{"compound": "Sr2CrOsO6", "space_group": "R-3", "method": "r2SCAN+U", "EFG tensor eigenvalue Vzz for Os [×10²¹ V/m²]": 0.68, "ηQ(Os)": 0.00, "magnitude of the Os quadrupole coupling constant [MHz]": 14.2, "position of the highest-frequency peak in the osmium NQR spectrum [MHz]": 7.12}
{"compound": "amorphous Bi39Zr24Ba10Te27 oxide", "method": "r2SCAN meta-GGA", "remark": "a learned potential made the glass", "zero-frequency dielectric constant": 19.376}